hcp Ti(0001) / C11b MoSi2(110) junction, stacking from bottom to top, 7:3 coincidence cell, strain ≤ 0.5%, close-packed rows rotated by 19° from one crystal to the next | r²SCAN + Landauer transport (remark: this method missed its lab check on sharp joins of pure metals; an idealized interface; may not be converged; sensitive to the cell, as the crystal has few channels) | specific resistance: 10.2 fΩ m² | mean electron reflection probability (incident from the lower Ti): 90.3 % | mean electron reflection probability (incident from the upper MoSi2): 42.4 % | Landauer conductance per area: 0.06493 ×10¹⁵ S/m²
TaC(001)/Cu(111) (rock-salt/fcc) heterostructure, stacking from bottom to top, 5:9 coincidence cell, strain ≤ 1%, close-packed rows rotated by 16° from one crystal to the next | PBEsol + Landauer transport (remark: the same calculation in r2SCAN missed its lab check on sharp joins of pure metals; an idealized interface) | specific resistance: 1.37 fΩ m² | mean electron reflection probability (incident from the lower TaC): 54.9 % | mean electron reflection probability (incident from the upper Cu): 61.7 % | Landauer conductance per area: 0.4254 ×10¹⁵ S/m²